1. Ir(111), with a quarter layer of O in fcc hollows (2×2), N atom (bonded to H and 2 C, and to Ir of the surface) of intact adsorbed pyrrole, coverage 0.98 per nm²: r²SCAN on r²SCAN+rVV10 geometries (remark: a bond of the surface opens) Bader charge of N (ground state) -1.04 e, Bader charge of N (with the core hole, counting its charge) -1.15 e, adsorbate's gain of Bader electrons with the core hole (which overstates the charge transfer) 0.73
2. SiO2(101) (α-cristobalite, single SiOH: 4.9 nm⁻²), O atom (in C8H12HfNO2; bonded to C and Hf; accepting an H bond from O; one of 2 alike) of the adsorbed product of the step O-Hf(C5H5)(NMe2)2* + HCOOH → O-Hf(C5H5)(NMe2)(O2CH)* + HNMe2 (earlier: HfCp(NMe2)3 binds at O-H and loses NMe2 as HNMe2), at a coverage of 0.61/nm²: r²SCAN ΔSCF on r²SCAN+rVV10 geometries (remark: its lab check passed, but had no case like this; the product may have lower forms) core-level O 1s binding energy (from the vacuum level of the adsorbate-free surface, calibrated to one measured line) 538.02 eV, core-level O 1s binding-energy shift (relative to the substrate's own line) 0.05 eV, initial-state part of the O 1s shift (relative to the substrate's own line) 0.26 eV, final-state (screening) part of the O 1s shift (relative to the substrate's own line) -0.21 eV
3. amorphous In-Ga-Zn oxide (In:Ga:Zn = 10:1:1), O atom (bonded to 3 In and 1 Ga; to 2 In and 1 Ga without the defect; 3.18 Å from the defect) at an O vacancy holding one H (charge +1; as H on metal; the missing O was bonded to 3 In; nearest metals In at 2.1 Å, In at 2.3 Å, In at 2.4 Å, In at 2.9 Å and Zn at 3.2 Å): r2SCAN (remark: such values missed their lab check; a learned potential made the glass; the sign means little, as η is near 1) quadrupole coupling C_Q of ¹⁷O -4.31 MHz, field-gradient asymmetry η 0.98
4. wurtzite Ga0.75Sc0.25N with Al on 25% of the cation sites, stress-free, one quasi-random Ga24Sc12Al12N48 cell: r2SCAN (remark: not checked against measurements) longitudinal sound speed along c at open circuit 7.86 km/s